Calculated properties

| compound | case | functional | remark | total energy relative to the wurtzite structure [meV per formula unit] |
|---|---|---|---|---|
| rock salt Al0.67Sc0.33N with Si on 4.17% of the cation sites and C on 4.17% of the anion sites | stress-free, one quasi-random Al30Sc16Si2C2N46 cell | HSE06 on r2SCAN+rVV10 geometries | the same calculation in r2SCAN+rVV10 missed its lab check | 164.3 |
| cubic rocksalt (B1) GaN with beryllium and silicon substituting 8.33% and 8.33% of the cations, respectively | fully relaxed, single Ga40Be4Si4N48 SQS | r2SCAN+rVV10 | this method missed its lab check | 878.6 |
| ZB AlN containing 4.17% strontium and 4.17% germanium (cation basis) | fully relaxed, single Al44Sr2Ge2N48 SQS | DFT-LDA | not checked against measurements | 61.0 |
| GaN with dual cation substitution by Be (4.17%) and Hf (4.17%) in the layered-hexagonal (h-BN-type) phase, layers held planar | fully relaxed, single Ga44Be2Hf2N48 SQS | HSE06 on r2SCAN+rVV10 geometries | not checked against measurements | 430.2 |
| cubic zinc-blende AlN with 8.33% of the cations substituted by Y | fully relaxed, single Al44Y4N48 SQS | DFT-LDA | not checked against measurements | 33.3 |
| Fe-doped rocksalt AlN with 16.7% of the cation sites substituted | fully relaxed, single Al40Fe8N48 SQS | r2SCAN+rVV10 | this method missed its lab check; an electronic state is unsure; a structure wasn't relaxed in its final electronic state; a structure has almost no gap, so the k-mesh may be too coarse | 291.6 |
| cubic zinc-blende ZnS with 8.33% of the cations substituted by Cd | fully relaxed, single Zn44Cd4S48 SQS | HSE06 on r2SCAN+rVV10 geometries | not checked against measurements | -2.8 |
| layered hexagonal (held flat) ZnO with Mn on 8.33% of the cation sites | stress-free, one quasi-random Zn44Mn4O48 cell | r²SCAN | not checked against measurements; a structure has almost no gap, so the k-mesh may be too coarse | 110.3 |
| layered hexagonal (held flat) Zn0.67Mg0.33O with uncompensated vacancies on 4.17% of the O sites | fully relaxed, single Zn32Mg16O46 SQS | DFT-LDA | not checked against measurements | 61.2 |
| Ge-doped zinc-blende Zn0.67Mg0.33O (4.17% of cation sites) with 4.17% compensating cation vacancies | fully relaxed, single Zn28Mg16Ge2O48 SQS | GGA-PBEsol | not checked against measurements | 39.1 |
| ZnO with dual cation substitution by Li (25%) and Al (25%) in the layered-hexagonal (h-BN-type) phase, layers held planar | fully relaxed, single Zn24Li12Al12O48 SQS | HSE06 on r2SCAN+rVV10 geometries | not checked against measurements | 69.6 |
| layered hexagonal (held flat) GaN with Be on 25% of the cation sites and Ge on 25% of the cation sites | stress-free, one quasi-random Ga24Be12Ge12N48 cell | GGA-PBEsol | not checked against measurements | 438.4 |
| cubic rocksalt (B1) AlN with strontium and germanium substituting 8.33% and 8.33% of the cations, respectively | fully relaxed, single Al40Sr4Ge4N48 SQS | r2SCAN+rVV10 | this method missed its lab check | 461.5 |
| cubic rocksalt (B1) AlN with beryllium and tin substituting 25% and 25% of the cations, respectively | fully relaxed, single Al24Be12Sn12N48 SQS | r2SCAN+rVV10 | this method missed its lab check | 442.0 |
| rock salt AlN with P on 8.33% of the anion sites | stress-free, Al48P4N44 cell | GGA-PBEsol | the same calculation in r2SCAN+rVV10 missed its lab check | 339.9 |
| GaN with dual cation substitution by Be (4.17%) and Si (4.17%) in the layered-hexagonal (h-BN-type) phase, layers held planar | fully relaxed, single Ga44Be2Si2N48 SQS | HSE06 on r2SCAN+rVV10 geometries | not checked against measurements | 483.2 |
| zinc blende AlN with Be on 8.33% of the cation sites and Hf on 8.33% of the cation sites | stress-free, one quasi-random Al40Be4Hf4N48 cell | r2SCAN+rVV10 | not checked against measurements | 43.9 |
| rock salt AlN with Mg on 16.7% of the cation sites and Sn on 16.7% of the cation sites | stress-free, one quasi-random Al32Mg8Sn8N48 cell | GGA-PBEsol | the same calculation in r2SCAN+rVV10 missed its lab check | 217.3 |
| Zn0.67Mg0.33O with 8.33% cation-site Ga doping compensated by 4.17% cation-site vacancies in the layered-hexagonal (h-BN-type) phase, layers held planar | fully relaxed, single Zn26Mg16Ga4O48 SQS | r2SCAN+rVV10 | not checked against measurements | 4.5 |
| cubic zinc-blende ZnO with 4.17% of the cations substituted by Mn | fully relaxed, single Zn46Mn2O48 SQS | r2SCAN+rVV10 | not checked against measurements | 16.8 |
| AlN with dual cation substitution by Li (2.08%) and Si (4.17%) in the layered-hexagonal (h-BN-type) phase, layers held planar | fully relaxed, single Al45Si2LiN48 SQS | r²SCAN | not checked against measurements | 227.0 |
| rock salt AlN with C on 2.08% of the anion sites and O on 2.08% of the anion sites | Al48CN46O supercell, zero stress | HSE06 on r2SCAN+rVV10 geometries | the same calculation in r2SCAN+rVV10 missed its lab check | 286.9 |
| ZB AlN containing 4.17% magnesium and 4.17% germanium (cation basis) | fully relaxed, single Al44Mg2Ge2N48 SQS | HSE06 on r2SCAN+rVV10 geometries | not checked against measurements | 60.3 |
| cubic rocksalt (B1) AlN with magnesium and tin substituting 8.33% and 8.33% of the cations, respectively | fully relaxed, single Al40Mg4Sn4N48 SQS | r²SCAN | the same calculation in r2SCAN+rVV10 missed its lab check | 343.9 |
| ZB AlN containing 8.33% strontium and 8.33% silicon (cation basis) | fully relaxed, single Al40Sr4Si4N48 SQS | GGA-PBEsol | not checked against measurements | 25.7 |
| cubic rocksalt (B1) Al0.75Sc0.25N with magnesium and hafnium substituting 2.08% and 2.08% of the cations, respectively | fully relaxed, single Al34Sc12HfMgN48 SQS | r²SCAN | the same calculation in r2SCAN+rVV10 missed its lab check | 190.3 |
| rock-salt ZnO with 4.17% of the cations replaced by Na and 2.08% of the O atoms removed for charge neutrality | fully relaxed, single Zn46Na2O47 SQS | HSE06 on r2SCAN+rVV10 geometries | the same calculation in r2SCAN+rVV10 missed its lab check | 221.7 |
| zinc blende BeO with Mg on 4.17% of the cation sites | stress-free, one quasi-random Be46Mg2O48 cell | DFT-LDA | not checked against measurements | 16.6 |
| zinc blende GaN with Li on 4.17% of the cation sites and Ti on 8.33% of the cation sites | stress-free, one quasi-random Ga42Ti4Li2N48 cell | r²SCAN | not checked against measurements | 43.6 |
| GaN with dual cation substitution by Be (16.7%) and Hf (16.7%) in the layered-hexagonal (h-BN-type) phase, layers held planar | fully relaxed, single Ga32Be8Hf8N48 SQS | DFT-LDA | not checked against measurements | 289.0 |
| S-substituted zinc blende ZnO (4.17% of anion sites) | Zn48O46S2 supercell, zero stress | DFT-LDA | not checked against measurements | 12.4 |
| ZB AlN containing 25% magnesium and 8.33% tungsten (cation basis) | fully relaxed, single Al32Mg12W4N48 SQS | DFT-LDA | not checked against measurements | 0.1 |